Simulation summary

We ran DD-r²SCAN on the point defect Ga$_\text{N}$ in wurtzite gallium nitride [P6$_{3}$mc] (total magnetization (μB): 2 for q = +2, 3 for q = +1) and found that its (1+/2+) charge transition level above the VBM is 1.32 eV and its (1+/2+) charge transition level below the CBM is 2.37 eV.
When S_W in free-standing monolayer 2H-WS$_{2}$ is calculated with hybrid DFT (HSE06) (remark: such values missed their lab check), the (0/1+) charge transition level above the VBM is 0.23 eV, the (0/1+) charge transition level below the CBM is 2.13 eV, the CTL (+1/0) w.r.t. vacuum is -5.88 eV, the (1-/0) charge transition level above the VBM is 1.62 eV, the (1-/0) charge transition level below the CBM is 0.74 eV and the CTL (0/-1) w.r.t. vacuum is -4.49 eV.
When the O$_\text{N}$-C$_\text{Si}$ associate in β-silicon nitride (most stable configuration of each charge state) is calculated with DFT (r2SCAN) (remark: its two charges lie on unlike sites or axes; not checked against measurements), the (1-/0) charge transition level above the VBM is 3.31 eV, the pressure coefficient of the (0/-1) transition level relative to the valence band maximum is 13 meV/GPa and the pressure dependence of the (0/-1) level depth below E$_{C}$, d(E$_{C}$ − E$_{T}$)/dP is 1 meV/GPa.
When the point defect Ag$_\text{i}$ in magnesium oxide (MgO) [Fm$\bar{3}$m] is calculated with r²SCAN with HSE06 band edges (remark: a lower state may be missing; less sure for a partly filled d or f shell; the host's gap may be too narrow), the (0/1+) charge transition level above the VBM is 5.65 eV, the (0/1+) charge transition level below the CBM is 0.89 eV, the (1-/0) charge transition level above the VBM is 6.30 eV and the (1-/0) charge transition level below the CBM is 0.24 eV.
We ran DD-r²SCAN on the point defect Fe$_\text{In}$ in c-indium(III) oxide (In site with O coordination number 6 and average bond distance 2.18 Å, supercell moment 3 μB for charge +2, 4 μB for charge +1, metastable atomic arrangement for charge +1) (remark: the host itself traps this carrier about as well) and found that its (1+/2+) charge transition level above the VBM is 0.64 eV and its (1+/2+) charge transition level below the CBM is 2.88 eV.
Experimentally, Si (Fd-3m) has a defect level above the valence band of 0.17 eV (for Al, interstitial Al, double donor, second donor level (+/++)). When the point defect Al$_\text{i}$ in c-silicon is calculated with hybrid DFT (HSE06) (remark: a charge may not be stable; a lower state may be missing; this method missed its lab check), the (1+/2+) charge transition level above the VBM is 0.20 eV and the (1+/2+) charge transition level below the CBM is 0.94 eV.
When the point defect F$_\text{O}$ in baddeleyite-type hafnia (3-coordinate O site, mean O–Hf bond length 2.08 Å, spin-only moments 0 μB (charge +1) and 1 μB (charge 0)) is calculated with hybrid DFT (HSE06), the (0/1+) charge transition level above the VBM is 5.54 eV and the (0/1+) charge transition level below the CBM is 0.18 eV.
When the point defect Pt$_\text{C}$ in 3C-silicon carbide is calculated with r²SCAN with HSE06 band edges (remark: spin-orbit coupling matters here, and is left out; less sure for a partly filled d or f shell; a charge may not be stable), the (1+/2+) charge transition level above the VBM is 1.89 eV, the (1+/2+) charge transition level below the CBM is 0.33 eV, the (0/1+) charge transition level above the VBM is 2.13 eV and the (0/1+) charge transition level below the CBM is 0.09 eV.
In the lab, BN (cubic, F-43m) shows a defect level below the conduction band of 0.32 eV (single crystal, for S, donor, activation energy). When the point defect S$_\text{N}$ in boron nitride (BN) [F$\bar{4}$3m] is calculated with r²SCAN with HSE06 band edges + a hydrogenic model with r²SCAN's band mass (remark: the host's gap may be too narrow; this method missed its lab check), the (0/1+) charge transition level above the VBM is 5.68 eV and the (0/1+) charge transition level below the CBM is 0.11 eV.
When P on O's site in ZrO2 [Pca21] (on the 4a site with 3 Zr + 1 O neighbours at a mean 2.23 Å) is calculated with DD-RSH-CAM (remark: an unsure finite-size correction; this method missed its lab check), the (3+/5+) charge transition level above the VBM is 3.32 eV and the (3+/5+) charge transition level below the CBM is 3.14 eV.
We ran r²SCAN+rVV10 with spin–orbit coupling on (O$_{2}$)_Se defect in isolated 1L 1T-HfSe$_{2}$ (remark: a shallow level, mostly set by the cell's size; depends on the cell's size; one charge is never the lowest in HSE06 (negative U); such values missed their lab check) and found that its (2-/1-) charge transition level above the VBM is 0.47 eV, its (2-/1-) charge transition level below the CBM is 0.31 eV and its CTL (-1/-2) w.r.t. vacuum is -5.24 eV.
We ran hybrid DFT (HSE06) on the point defect Y$_\text{Hf}$ in HZO (HfZrO$_{4}$) [P2$_{1}$] (atomically ordered alloy) (remark: the host's gap may be too narrow; not checked against measurements) and found that its (1-/1+) charge transition level above the VBM is 0.82 eV and its (1-/1+) charge transition level below the CBM is 4.93 eV.
When interstitial Cr in α-Al2O3 [R-3c] is calculated with hybrid DFT (HSE06) (remark: a lower state may be missing; the guest may have taken a host atom's site; less sure for a partly filled d or f shell; the carriers may be the host's own; a charge may not be stable; the host's gap may be too narrow; this method missed its lab check), the (3+/4+) charge transition level above the VBM is 0.39 eV and the (3+/4+) charge transition level below the CBM is 7.72 eV.
We ran hybrid DFT (HSE06) on the point defect Ga$_\text{Al}$ in Al$_{7}$BN$_{8}$ [Cm] (alloy with ordered site occupancy, 4b crystallographic site with 4 adjacent nitrogen atoms, 1.90 Å away on average) (remark: the host's gap may be too narrow) and found that its (0/2+) charge transition level above the VBM is 0.70 eV and its (0/2+) charge transition level below the CBM is 4.36 eV.
We ran dielectric-dependent range-separated hybrid r²SCAN on W_Zr point defect in suspended monolayer 1T-ZrSe$_{2}$ (remark: such values missed their lab check) and found that its (1-/0) charge transition level above the VBM is 0.97 eV, its (1-/0) charge transition level below the CBM is 0.85 eV and its CTL (0/-1) w.r.t. vacuum is -5.52 eV.
When In_S in free-standing monolayer 2H-MoS$_{2}$ is calculated with rev-vdW-DF2 (remark: such values missed their lab check), the (0/1+) charge transition level above the VBM is 0.57 eV, the (0/1+) charge transition level below the CBM is 1.16 eV, the CTL (+1/0) w.r.t. vacuum is -5.59 eV, the (1-/0) charge transition level above the VBM is 1.56 eV, the (1-/0) charge transition level below the CBM is 0.17 eV and the CTL (0/-1) w.r.t. vacuum is -4.60 eV.
When a vacancy of Se beside a vacancy of Se in free-standing monolayer PdSe2 (pentagonal) is calculated with rev-vdW-DF2 (remark: such values missed their lab check), the (2-/1-) charge transition level above the VBM is 2.06 eV, the (2-/1-) charge transition level below the CBM is -0.67 eV and the CTL (-1/-2) w.r.t. vacuum is -3.53 eV.
When the point defect O$_\text{i}$ in rhombohedral aluminium fluoride is calculated with G0W0@r²SCAN + r²SCAN relaxation energies (remark: a lower state may be missing; the guest may have taken a host atom's site; the host's gap may be too narrow; not converged with the cell's size; not checked against measurements), the (2-/1-) charge transition level above the VBM is 8.97 eV.
We ran hybrid DFT (HSE06) on substitutional Br on the S site in freestanding GaS monolayer (remark: such values missed their lab check) and found that its (0/1+) charge transition level above the VBM is 2.20 eV, its (0/1+) charge transition level below the CBM is 1.03 eV, its CTL (+1/0) w.r.t. vacuum is -4.57 eV, its (1-/0) charge transition level above the VBM is 2.40 eV, its (1-/0) charge transition level below the CBM is 0.84 eV and its CTL (0/-1) w.r.t. vacuum is -4.37 eV.
We ran DD-RSH-CAM on the point defect P$_\text{i}$ in 2H-tungsten diselenide [P6$_{3}$/mmc] (remark: a lower state may be missing; this method missed its lab check) and found that its (1-/0) charge transition level above the VBM is 0.41 eV and its (1-/0) charge transition level below the CBM is 1.10 eV.
When W_Pt point defect in suspended monolayer 1T-PtSe$_{2}$ is calculated with r²SCAN+rVV10 with spin–orbit coupling (remark: such values missed their lab check), the (0/1+) charge transition level above the VBM is 0.37 eV, the (0/1+) charge transition level below the CBM is 1.03 eV, the CTL (+1/0) w.r.t. vacuum is -5.38 eV, the (1-/0) charge transition level above the VBM is 1.21 eV, the (1-/0) charge transition level below the CBM is 0.19 eV and the CTL (0/-1) w.r.t. vacuum is -4.54 eV.
We ran DD-r²SCAN on the point defect Re$_\text{Al}$ in wurtzite aluminum nitride (most stable configuration of each charge state) (remark: not checked against measurements) and found that its (1+/2+) charge transition level above the VBM is 2.84 eV, its pressure coefficient of the (+2/+1) transition level relative to the valence band maximum is -5 meV/GPa and its pressure dependence of the (+2/+1) level depth below E$_{C}$, d(E$_{C}$ − E$_{T}$)/dP is 49 meV/GPa.
When Y adatom on a freestanding 2H-MoSe$_{2}$ monolayer is calculated with rev-vdW-DF2 (remark: such values missed their lab check), the (1+/2+) charge transition level above the VBM is -0.11 eV, the (1+/2+) charge transition level below the CBM is 1.61 eV and the CTL (+2/+1) w.r.t. vacuum is -5.65 eV.
When interstitial Pt in β-Ga2O3 [C2/m] is calculated with hybrid DFT (HSE06) (remark: a lower state may be missing; spin-orbit coupling matters here, and is left out; less sure for a partly filled d or f shell; the host's gap may be too narrow; this method missed its lab check), the (2+/4+) charge transition level above the VBM is 1.76 eV, the (2+/4+) charge transition level below the CBM is 2.46 eV, the (0/2+) charge transition level above the VBM is 2.55 eV and the (0/2+) charge transition level below the CBM is 1.68 eV.
We ran DD-r²SCAN on Ag on Ga's site in InGaZnO4 [P2/m] (with its cations ordered, net spin 1 μB at charge +1 and 0 μB at charge 0) and found that its (0/1+) charge transition level above the VBM is 0.88 eV and its (0/1+) charge transition level below the CBM is 3.20 eV.
We ran rev-vdW-DF2 on single Sb adatom on a freestanding 1T-SnS$_{2}$ monolayer (remark: its spin or shape changed in this method; such values missed their lab check) and found that its (1+/2+) charge transition level above the VBM is 0.04 eV, its (1+/2+) charge transition level below the CBM is 1.44 eV and its CTL (+2/+1) w.r.t. vacuum is -6.90 eV.
When the point defect Cu$_\text{Y}$ in cubic yttria (lattice site of multiplicity 8 and Wyckoff letter a, bonded to 6 O, bond lengths averaging 2.28 Å) is calculated with G0W0@r²SCAN + r²SCAN relaxation energies (remark: less sure for a partly filled d or f shell; the host's gap may be too narrow; not converged with the cell's size; not checked against measurements), the (2-/1-) charge transition level above the VBM is 3.74 eV.